* α-quartz SiO2 (space group P3221), B on Si's site next to Zr on Si's site: PBE0 (remark: the host may rearrange around B_Si–Zr_Si(+1)) transition level above valence band (+1/0) 0.74 eV
* H3 Li1 O5 S1 (space group #33), N substitutional on O (NO), crystallographic site 4a located at 0.01, 0.3, 0.47: r²SCAN with HSE06 band edges transition level above valence band (+1/0) 1.83 eV, transition level below conduction band (+1/0) 5.86 eV, transition level above valence band (0/-1) 2.22 eV, transition level below conduction band (0/-1) 5.47 eV